First-principles data

Q: What does r²SCAN give for CoZn₄ (space group I4/m, #87)?
A: The elastic constant C11 is 184 GPa, the elastic constant C12 is 63.6 GPa, the elastic constant C13 is 113 GPa, the elastic constant C33 is 143 GPa, the elastic constant C44 is 98.6 GPa and the elastic constant C66 is 57.7 GPa.

Q: What does r²SCAN give for Mg₂PdPt₅ (space group Pbam, #55)?
A: The mean Mg Bader volume is 5.0 Å3, the mean Pd Bader volume is 16.6 Å3 and the mean Pt Bader volume is 19.0 Å3.

Q: What does r²SCAN give for Ca3Mg4Ga4 (space group Immm)?
A: The mean Ca Bader volume is 15.8 Å3, the mean Mg Bader volume is 9.0 Å3 and the mean Ga Bader volume is 43.8 Å3.

Q: What does r²SCAN give for AuCrS2 (space group R3m)?
A: The computed hydrostatic deformation potential of the lowest direct gap (dE/d ln V) is -0.91 eV, the d(log moment)/d(log volume) is 0.50 and the bulk modulus −V(∂P/∂V) is 88.5 GPa.

Task: estimate the r²SCAN result for Hf₂ZrCu₉ (space group R3̄m, #166).
Answer: intraband plasma frequency 3.57 eV, RMS Fermi velocity 3.14 ×10⁵ m/s, product of electrical resistivity ρ and carrier mean free path λ 13.0 ×10⁻¹⁶ Ω m², lowest plasma frequency ω_p 3.01 eV, maximum Drude plasma frequency 3.82 eV and ρ_0λ along the best axis 10.8 ×10⁻¹⁶ Ω m²

Task: estimate the r²SCAN result for CsO3 (space group P21/c).
Answer: ΔH_f -0.68 eV atom⁻¹

Task: estimate the r²SCAN result for CaIrPdSi₂ (space group I4̄m2, #119).
Answer: cell volume per atom 16.9 Å³/atom

Q: What does r2SCAN+SOC give for C10H9O3N2Cl·H2O (space group P1)?
A: The valence-band spin-splitting energy is 0.00 meV and the energy separation of the spin-split conduction bands is 0.00 meV.